DFT results

| formula | symmetry | case | method | remark | result |
|---|---|---|---|---|---|
| Cr3Sn | #223 | - | SevenNet-0 (machine-learned potential) | - | Poisson's ratio (Hill average) 0.410; longitudinal speed of sound in a polycrystal 5.716 km/s; transverse speed of sound in a polycrystal 2.230 km/s; elastic Debye temperature 317.7 K |
| Ba4Sb2Sn2AsP | #2 | superlattice, 2/2 stacking | DFT (PBEsol) | - | formation energy -0.83 eV per atom |
| TaNbMn2Fe2 | Imm2 | 1 + 1 superlattice | DFT (PBEsol) | - | density of states within about 0.4 eV of the Fermi level 1.408 states/eV per atom |
| Ti2SeS | #187 | superlattice, 1/1 stacking | MS2 | - | volume 15.8 Å³ per atom |
| NbMoRu2Co2 | #187 | superlattice, 1/1 stacking | DFT (LDA) | doubtful: the average over energy may be far from the value at the Fermi level itself, and can even change the other way | density of states within about 0.4 eV of the Fermi level 0.680 states/eV per atom |
| MgCdSc4O2 | #166 | superlattice, 1/1 stacking | AM05 | doubtful: it includes the strain energy of another functional's geometry | formation energy -1.61 eV per atom |
| WV4Al | #216 | - | r2SCAN+SOC | - | density of states within about 0.4 eV of the Fermi level 1.175 states/eV per atom |
| CVMo | P3m1 | 3 + 3 superlattice | DFT (PBEsol) | - | formation energy -0.32 eV per atom |